Computed values

PBE0-D3(BJ) run on gas-phase reaction SiCp(NMe2)3 → Si(NMe2)3 + Cp finished: shortest Si-C distance to the leaving ligand in the reactant = 1.916 Å, longest Si-C distance to the leaving ligand in the reactant = 3.515 Å, total Wiberg-Mayer bond order to the leaving ligand = 0.82, relaxed force constant of the bond that breaks = 220 N/m, Bader charge on the leaving ligand in the reactant = -0.71 e, electronic dissociation energy to unrelaxed fragments = 386 kJ/mol
PBE0-D3(BJ) run on the gas-phase reaction Si(allyl)(OMe)3 → Si(OMe)3 + allyl finished: shortest Si-C distance to the leaving ligand in the reactant = 1.864 Å, longest Si-C distance to the leaving ligand in the reactant = 3.747 Å, total Wiberg-Mayer bond order to the leaving ligand = 0.81, relaxed force constant of the bond that breaks = 287 N/m, Bader charge on the leaving ligand in the reactant = -0.70 e, electronic dissociation energy to unrelaxed fragments = 401 kJ/mol